Calculated properties

Sc3Rh2Al (space group P4/mmm), (101) surface, 12.3 Å film / r²SCAN / mean nearest-neighbour distance 2.713 Å / slab thickness d between the centres of the outermost atoms 11.05 Å / minimum interatomic distance 2.546 Å